Simulation summary

When a (100)-oriented surface of Ba<sub>2</sub>Bi in I4/mmm (5.2 Å film) is calculated with LDA, the ionization potential is 0.22 eV.

When substitutional aluminum on the germanium site (Al<sub>Ge</sub>) (6-fold site) in EuCoGe<sub>3</sub> in I4mm (1 in 15) is calculated with SevenNet-0 (machine-learned potential), the substitution energy is -0.11 eV.

We ran HSE06 on a (100)-oriented surface of Ag<sub>2</sub>Cu in P4/nmm (9.9 Å film) and found that its work function is 4.04 eV.

When Ti<sub>6</sub>C<sub>2</sub>O in P4<sub>2</sub>/mnm is calculated with r2SCAN, the lattice constant a is 4.989 Å, the lattice constant c is 9.232 Å, the density is 4.729 g/cm³, the mean distance to the nearest neighbour is 2.093 Å and the shortest distance between two atoms is 2.089 Å.

We ran HSE06+D3 on a freestanding sheet of NbSe<sub>2</sub>I<sub>2</sub> in C2/m (1 layer) and found that its cleavage energy is 0.18 J/m2.

When substitutional lutetium on the lanthanum site (Lu<sub>La</sub>) in La<sub>2</sub>Zn<sub>3</sub>Ga<sub>4</sub>Sn in C222 (1 in 6) is calculated with HSEsol, the density of states within about 0.4 eV of the Fermi level is 0.231 states/eV per atom.

We ran r2SCAN on SrCuIn<sub>3</sub> in I4mm (remark: doubtful: the k-mesh, or the interpolation on it, may be too coarse) and found that its lattice constant a is 4.564 Å and its lattice constant c is 11.93 Å.

We ran r2SCAN on substitutional magnesium on the indium site (Mg<sub>In</sub>) in CsCl-type PdIn (1 in 16) and found that its density of states within about 0.4 eV of the Fermi level is 0.318 states/eV per atom.

We ran AM05 on W<sub>5</sub>Si<sub>3</sub> in C2/c and found that its density of states within about 0.4 eV of the Fermi level is 0.594 states/eV per atom.

When BaSrLa<sub>2</sub>CoTe<sub>2</sub>O<sub>12</sub> in R3 is calculated with r2SCAN+rVV10 (remark: doubtful), the hole mass (harmonic mean over directions) is 7.564 m_e.

When substitutional cadmium on the tantalum site (Cd<sub>Ta</sub>) in B-Ta<sub>2</sub>O<sub>5</sub> (1 in 8) is calculated with revPBE0, the calculated widest gap near the Fermi level is 2.950 eV, the calculated gap between filled and empty levels is 2.950 eV, the net spin moment of the cell is 3 μB and the largest spin moment on one atom is 1.124 μB. In experiments on undoped Ta2O5 (phase not stated), the band gap is 4.2 eV (300 K).

When Ta<sub>4</sub>NbMo in P4/mmm is calculated with PBEsol, the calculated band gap is 0.00 eV.

When KMgSbBr2Cl4 in C2 is calculated with r2SCAN (remark: doubtful), the electron effective mass is 1.31 m_e.

When a neutral palladium antisite on the vanadium site (Pd<sub>V</sub>) in VPd<sub>2</sub>NiGe<sub>2</sub> in P-4m2 (24-atom cell, from the pure elements) is calculated with r2SCAN, the formation energy is -1.01 eV.

When a (100)-oriented surface of WAg in Cmme (7.9 Å film) is calculated with PBEsol, the density of states within about 0.2 eV of the Fermi level is 0.451 states/eV per atom.

When substitutional lead on the gallium site (Pb<sub>Ga</sub>) in NaCl-type GaTe (1 in 27) is calculated with r2SCAN, the lattice constant a is 5.896 Å, the mean distance from the doped site to its 6 nearest neighbours is 3.103 Å and the change in volume per atom is 1.423 %.

We ran BEEF-vdW on CeAl2Ge2 in P-3m1 and found that its largest spin moment on one atom is 0.951 μB.

We ran DD-r2SCANH on MgZn<sub>3</sub>Si<sub>2</sub>O<sub>8</sub> in Imm2 and found that its calculated widest gap near the Fermi level is 5.833 eV and its calculated gap between filled and empty levels is 5.833 eV.

We ran optB88-vdW on a (11-20)-oriented surface of PdAg in P-6m2 (8.4 Å film) and found that its work function is 4.86 eV.

We ran OFR2 on a (001)-oriented surface of trirutile ZnTa<sub>2</sub>O<sub>6</sub> (4.6 Å film) and found that its electron affinity is 6.88 eV.

When substitutional cadmium on the gold site (Cd<sub>Au</sub>) in Y<sub>3</sub>Ru<sub>2</sub>Au in P4/mmm (1 in 4) is calculated with optB86b-vdW (remark: doubtful: it includes the strain energy of another functional's geometry), the substitution energy is 1.10 eV.

We ran HSE06 on a (010)-oriented surface of Au<sub>4</sub>AgSn in C2/m (13.2 Å film) (remark: doubtful) and found that its density of states within about 0.2 eV of the Fermi level is 0.189 states/eV per atom.

When TiV4W in F-43m is calculated with WC, the density of states within about 0.4 eV of the Fermi level is 1.391 states/eV per atom.

When CsAgAu2Se2 in C2/m is calculated with HSE06, the calculated widest gap near the Fermi level is 2.548 eV and the calculated gap between filled and empty levels is 2.548 eV.

When a (11-20)-oriented surface of CoNi<sub>3</sub> in P-6m2 (7.4 Å film) is calculated with PBEsol, the density of states within about 0.2 eV of the Fermi level is 1.486 states/eV per atom, the spin polarisation near the Fermi level is -78.60 % and the largest spin moment on one atom is 1.956 μB.

We ran HSE06 on CuRhAl<sub>3</sub> in P3m1 and found that its calculated band gap is 0.00 eV.

When a (10-10)-oriented surface of Ca<sub>3</sub>RhIn<sub>3</sub>Ge<sub>2</sub> in P-62m (19.0 Å film) is calculated with WC (remark: doubtful: it includes the strain energy of another functional's geometry), the surface energy is 1.00 J/m2.

When a freestanding sheet of TeAsCl in P3m1 (1 layer) is calculated with r2SCAN+D3(BJ) (remark: doubtful), the electron affinity is 3.54 eV.

We ran v2-sregTM on a (101)-oriented surface of Mg<sub>2</sub>Sc<sub>2</sub>Zr in I4/mmm (9.5 Å film) and found that its density of states within about 0.2 eV of the Fermi level is 0.991 states/eV per atom.

When La2Cu3ZnAl4 in P-4m2 is calculated with rMS-RPBEl, the density of states within about 0.4 eV of the Fermi level is 0.577 states/eV per atom.

We ran HSE06 on a (001)-oriented surface of Ti<sub>4</sub>Nb<sub>2</sub>Mo in P-1 (6.0 Å film) and found that its density of states within about 0.2 eV of the Fermi level is 0.716 states/eV per atom.

When a (110)-oriented surface of Ti<sub>5</sub>S<sub>4</sub> in I4/m (13.2 Å film) is calculated with MS1, the density of states within about 0.2 eV of the Fermi level is 0.645 states/eV per atom.